Calculated properties

We ran r2SCAN meta-GGA on diffusion of the pair of substitutional Al and a vacancy on Ti sites along the Σ13 (510)[001] symmetric tilt grain boundary in rock-salt TiN (remark: not checked against measurements) and found that its E$_{seg}$ relative to the same defect in bulk TiN (negative = bound) is -0.59 eV.